Calculated properties

With r2SCAN+rVV10, we obtain for NiBi$_2$ [Pnma] a calculated band gap of 0.00 eV. With DFT-PBE, we obtain for KSrSb [P4/nmm] a calculated band gap of 1.16 eV.